Simulation summary

Mo4Al [No. 87]; PET-OMat-S (machine-learned potential); Voigt–Reuss–Hill shear modulus: 94.72 GPa; Hill Young's modulus E_H: 247.9 GPa; c11: 328.4 GPa; c12: 150.7 GPa; c13: 160.6 GPa; c33: 342.4 GPa